DFT results

compound	symmetry	functional	density of states within about 0.2 eV of the Fermi energy [states/eV per atom]
Ta2NbAsP2	Amm2	optB88-vdW	0.180